h-boron nitride, (Be_B + N_B) complex, at the measured lattice, charge 0, spin 1/2, about Cs symmetry, nucleus: N with 1 N at 1.40 Å and 2 B at 1.46 to 1.51 Å, 1.4 Å from the atom with the most spin
functional: DD-PBE0 on HSE06 geometries
a_iso(¹⁴N): -0.41 MHz
¹⁴N anisotropic hyperfine constant b (A∥ = a + 2b): 4.91 MHz
¹⁴N quadrupole coupling constant e²qQ/h: 5.66 MHz
spin density integrated over the atom's Voronoi cell: 0.075 electrons

wurtzite aluminum nitride, (Ge_Al + Li_Al) complex, charge +1, spin 1, about C1 symmetry, nucleus: N with 3 Al at 1.89 to 1.90 Å and 1 Li at 2.30 Å, 3.45 Å from the atom with the most spin
functional: HSE06 hybrid DFT
remark: the ground state is unsure
a_iso(¹⁴N): 10.3 MHz
¹⁴N anisotropic hyperfine constant b (A∥ = a + 2b): 17.1 MHz
¹⁴N quadrupole coupling constant e²qQ/h: 5.43 MHz
EFG asymmetry (Vxx − Vyy)/Vzz: 0.04
spin density integrated over the atom's Voronoi cell: 0.735 electrons
PAW-sphere s spin population of the atom: 0.017 electrons